According to PBEsol, monoclinic ordered Cu2Si0.5Ge0.5Te3 (Cm) (-2.4% biaxial strain in the (100) plane) has a DOS within ~0.4 eV of EF of 0.234 states/eV per atom, an E_strain of 10.84 meV atom⁻¹ and an average in-plane stress (tensile positive) of -2.831 GPa.